DFT results

Calculations on monoclinic TlAlS<sub>2</sub> in C2/c with r2SCAN+rVV10 yield a formation energy of -1.0 eV per atom.
Calculations on rhombohedral RaGaGe<sub>3</sub>H in R3m with r²SCAN yield a formation energy of -0.3 eV per atom.
With r²SCAN, we obtain for tetragonal ZrO<sub>2</sub> in P4<sub>2</sub>/nmc a formation energy of -3.7 eV per atom. In experiments on ZrO2 (monoclinic, P21/c), the formation enthalpy is -258.1 kcal/mol.
Calculations on trigonal Mg<sub>2</sub>Ga<sub>2</sub>Se<sub>2</sub>S<sub>3</sub> in P-3m1 with r2SCAN+rVV10 yield a formation energy of -1.2 eV per atom.